Simulation summary

Compound, Space group, Case, Method, Remark, Result
Mg2SO, "I-42d, tetragonal", -, r²SCAN, doubtful: it includes the strain energy of another functional's geometry, "energy of mixing ΔE_mix (reference states: MgO and MgS, both in space group P42/mnm) 148.2 meV per atom"
FeCoNi, "I4mm, tetragonal", "(100)-oriented surface, t_film = 4.9 Å", GGA-PBEsol, -, density of states within about 0.2 eV of the Fermi energy 1.234 states/eV per atom; spin polarization near the Fermi level -70.23 %; largest single-site spin moment (m_max) 2.810 μ_B